Calculated properties

Calculations on RePt3O6 (Cmmm) (constrained to the MnPt3O6 lattice) with DFT-r2SCAN (remark: doubtful) yield an average distance from the Re site to its 8 nearest neighbors of 2.158 Å.